First-principles data

Q: What does PBE0-D3(BJ) give for the gas-phase reaction Si(NMe2)3(OiPr) → SiH(NMe2)3 + Me2CO?
A: The size of the imaginary frequency along the reaction coordinate at the transition state is 445 cm-1, the breaking C-H bond length in the transition state is 1.438 Å, the breaking Si-O bond length in the transition state is 2.215 Å and the forming Si-H bond length in the transition state is 1.612 Å.

Q: What does r2SCAN ΔSCF on r2SCAN+rVV10 geometries give for an F atom (bonded to Al of the surface; one of 2 alike) of reacted NF3 (split into NO (with O from the slab, with no bond to the surface) and 3 × F (on Al)) on amorphous Al2O3 surface at a coverage of 7.2 F atoms per nm² (coverage 0.90 per nm²) (remark: not checked against measurements; one small patch, and a learned potential made the glass; the surface is metastable, as it has a lower form; other products may be lower; less sure, as electrons probably drifted into a level that the hole pulls down)?
A: The F 1s binding energy shift relative to F bonded to N in gas-phase NF3 is -2.96 eV and the final-state contribution to the F 1s core-level shift relative to F bonded to N in gas-phase NF3 is -1.29 eV.

Task: estimate the transition-state theory on optB88-vdW//r2SCAN+rVV10 result for the reaction MoCl5 → MoCl4* + Cl* at a full inhibitor layer of (dimethylamino)trimethylsilane (bound by SiMe3(NMe2) → SiC5H14N* + ½ H2; 1.9 per nm²), less one molecule per cell, on clean ruthenium (0001) surface (1.57 nm² cell, gas at 10 Pa) (remark: not checked against measurements; its electronic state is in doubt; other bonds change too; the product can fall back, so it assumes a further step that takes 1 s; with estimated vibrations).
Answer: log₁₀ of the net reaction rate per surface site (s⁻¹) at 250 °C, side reactions ignored 2.5, log₁₀ of the net reaction rate per surface site (s⁻¹) at 400 °C, side reactions ignored 2.1 and log₁₀ of the net reaction rate per surface site (s⁻¹) at 550 °C, side reactions ignored 1.8

Task: estimate the r2SCAN+rVV10 result for one CO2 molecule in SiO2 in a low-density amorphous state (at one cell's bottleneck, centred 3.01 Å from the nearest atom of the undisturbed glass, closest contact C to O 3.00 Å, at the transition state) (remark: the glass is a bond-switching model; what the saddle joins is unconfirmed; a lower path may be missing; the top is approximate, as no saddle converged).
Answer: Bader charge q_mol of the molecule -0.01 e, maximum bond length in the molecule 1.169 Å, maximum atomic displacement of the glass 0.03 Å and energy cost of deforming the glass 0.00 eV

Q: What does LAK on r2SCAN geometries give for a Zn atom (with a share of the trapped electrons; neighbours O at 1.96, 2.00 and 2.18 Å; nearest metal Zn at 2.55 Å; 4.4 Å from the defect) at an O vacancy holding one H (charge -1; as H on metal; the missing O was bonded to 1 In, 2 Ga and 1 Zn; nearest metals Ga at 1.8 Å, Ga at 2.1 Å, In at 2.3 Å, Zn at 2.4 Å and In at 3.7 Å) in InGaZnO4 in the amorphous phase (remark: such values missed their lab check; a learned potential made the glass; metals trap two of the electrons, and in HSE06 such forms are almost never as stable as charge +1)?
A: The ⁶⁷Zn quadrupole coupling constant (C_Q) is -19.5 MHz and the asymmetry parameter of the nuclear quadrupole interaction is 0.65.

Q: What does DFT-r2SCAN give for the full 60° dislocation in aluminium antimonide (space group F-43m) (Burgers vector 1/2⟨110⟩, line along ⟨110⟩, glide plane (111), core structure: glide set, with a 5/7 ring and a single period, dipole array with cores 21 Å apart) (remark: not checked against measurements)?
A: The mean line energy of the Al and Sb cores, including core and elastic contributions is 0.821 eV/Å, the prelogarithmic factor Kb²/4π is 0.384 eV/Å and the ΔV/L, averaged over the Al and Sb cores is 0.5 Å³/Å.

Task: estimate the DD-PBE0 result for a peroxide center from intrinsic hole trapping (q = +2) in amorphous indium-gallium-zinc oxide with a metal atom ratio of 3:1:1 (on atoms within a few Å of an O site at the top of the valence band, originally bonded to Zn at 1.87 Å, Ga at 1.92 Å, In at 2.03 Å) (remark: a learned potential made the glass; not checked against measurements, and a related check on crystals missed; a single hole may be bound too weakly; one site in one model).
Answer: effective Hubbard correlation energy U of the defect -0.24 eV

Task: estimate the LAK on r2SCAN geometries result for an O atom (bonded to 3 Ga; 2.59 Å from the defect) at an O vacancy (charge +2; the missing O was bonded to 3 Ga; nearest metals Ga at 2.2 Å, Ga at 2.2 Å, Ga at 2.8 Å, Ga at 3.3 Å and Zn at 3.4 Å) in amorphous Ga-Zn mixed oxide with a molar Ga-to-Zn ratio of 2:1 (remark: such values missed their lab check; a learned potential made the glass; includes a lasting rearrangement of the glass).
Answer: ¹⁷O NMR quadrupolar coupling parameter C_Q 6.15 MHz

Q: What does r2SCAN on r2SCAN+rVV10 geometries give for intact adsorbed HBr on Ir(111) surface with a 1/4 ML (2×2) oxygen overlayer in fcc hollow sites (coverage 0.98 per nm²) (remark: at best metastable, as a reacted form is lower)?
A: The work function (WF) of the surface with the adsorbed species is 5.20 eV.

Q: What does a collision-limit estimate on CCSD(T)//PBE0-D3(BJ) give for the gas-phase reaction SbMe3 → SbMe2 + Me (remark: not checked against measurements)?
A: The upper bound on log10(k∞/s⁻¹) at 200 °C is -9.0, the upper bound on log10(k∞/s⁻¹) at 300 °C is -4.2 and the upper bound on log10(k∞/s⁻¹) at 400 °C is -0.9.

Task: estimate the DFT-PBEsol result for the Σ49 (853)[-111] symmetric tilt grain boundary in bcc Mo (remark: not checked against measurements).
Answer: W_sep 4.80 J/m^2

Q: What does HSE06 ΔSCF on r2SCAN+rVV10 geometries give for a P atom (bonded to 3 O and C) of intact adsorbed BuPO3H2 on hydroxyl-covered monoclinic HfO2(-111) with OH densities of 2.3 nm⁻² (terminal) and 2.3 nm⁻² (bridging) (coverage 0.76 per nm²) (remark: its lab check passed, but had no case like this; at best metastable, as a reacted form is lower)?
A: The P 2p3/2 XPS binding energy referred to the vacuum level of the surface before adsorption and calibrated to a single measured peak is 138.65 eV.

Q: What does DFT-HSE06 give for a complex of the O interstitial and Cl substituting for C in 4H-carborundum (4H polytype, charge 0, spin 1/2, on the quasi-cubic site of C, about Cs symmetry, nucleus: Si with 4 C at 1.90 to 1.91 Å, 3.38 Å from the atom with the most spin) (remark: the isotropic part lacks core polarization)?
A: The ²⁹Si Fermi contact term is -53.5 MHz and the ²⁹Si anisotropic hyperfine parameter b (with A∥ = a + 2b) is -2.35 MHz.

Q: What does rev-vdW-DF2 give for SiClN(C(CH3)(NCH3))(CH3)/Si-terminated NiSi2(111) (remark: this method missed its lab check)?
A: The formation energy w.r.t. CH4(g), NH3(g), SiH4(g), HCl(g) and H2(g) is 2.01 eV.

Task: estimate the r2SCAN ΔSCF on r2SCAN+rVV10 geometries result for a Pt atom (in C7H10Pt; bonded to 3 C, and to 3 Co of the surface) of reacted Pt(MeCp)Me3 (split into C7H10Pt (on Co) and 2 × CH3 (on Co)) on bare Co(0001) (coverage 1.19 per nm²) (remark: its lab check passed, but had no case like this; its calibration, in a metal, may not carry over; other products may be lower; less sure for a transition metal in a compound).
Answer: Pt 4f7/2 core-level binding energy relative to E_F (calibrated against one experimental peak) 71.41 eV

Q: What does DFT-HSE06 give for the O–vacancy pair in diamond (carbon) (charge -2, spin 1, about Cs symmetry, nucleus: C with 4 C at 1.54 to 1.55 Å, 2.43 Å from the atom with the most spin, mean of 2 alike)?
A: The isotropic HFCC for ¹³C is 15.8 MHz, the dipolar ¹³C hyperfine coupling constant T (A∥ = a_iso + 2T) is 1.94 MHz, the Voronoi spin population of the atom is 0.030 electrons, the l = 0 projected spin population in the atom's PAW sphere is 0.005 electrons and the local p-channel spin population (PAW-sphere projection) is 0.018 electrons.

Q: What does r2SCAN+rVV10 give for the clean GaAs(110) surface with an adsorbed Au_3 cluster (lowest form found, unreacted with the surface) (remark: this method missed its lab check)?
A: The E_b = [n E_adatom/slab − E_cluster/slab − (n − 1) E_slab]/n is 0.58 eV, the ΔE for detaching one adatom to infinite separation on the surface is 0.78 eV, the per-atom energy with the bulk metal as zero is 0.77 eV and the average binding energy per atom of the supported cluster, free-atom reference (positive = bound) is 3.05 eV.

Task: estimate the RPBE ΔSCF on r2SCAN+rVV10 geometries result for a Cl atom (bonded to Si, and to Ni of the surface) of intact adsorbed SiH3Cl on clean NiSi(010) (Pnma setting, b the shortest axis) (coverage 0.89 per nm²) (remark: its lab check passed, but had no case like this; the thin slab distorts; the surface is metastable, as it has a lower form; partly dissociated, with a bond stretched by over 18%; at best metastable, as a reacted form is lower).
Answer: Cl 2p3/2 core-level binding energy relative to E_F (calibrated against one experimental peak) 198.14 eV

Task: estimate the one-shot HSE06 on r2SCAN+rVV10 orbitals and geometries result for a T-phase (P42/nmc) Hf0.5Zr0.5O2 (101) film with 6 layers of metal ions and vacuum on both sides (indexed on a 3.6 × 3.6 × 5.2 Å cell, Hf and Zr in alternate planes, with 2 H2O taken up on each face per 45 Å² cell) (remark: the same calculation in r2SCAN+rVV10 missed its lab check).
Answer: E_surf (mean of both faces, relative to the crystal and free H2O at 0 K) 0.27 J/m^2 and adsorption energy per H2O relative to the bare film (negative if favorable) -1.270 eV

Task: estimate the transition-state theory on rev-vdW-DF2//r2SCAN+rVV10 result for SiH3(NSi2H6) adsorbed on 2×1-reconstructed Si(100) with both atoms of each dimer terminated by one H apiece (1.18 nm² cell, gas at 10 Pa) (remark: not checked against measurements).
Answer: log10 θ_eq of the intact molecule at 250 °C, neglecting reactions -9.4

Q: What does ωB97M-V//ωB97X-D3(BJ) give for the gas-phase electron-impact dissociative ionization e + HfH3Cl → HfH2Cl⁺ + H + 2e (remark: not checked against measurements)?
A: The 0 K thermochemical limit for the reaction is 10.77 eV.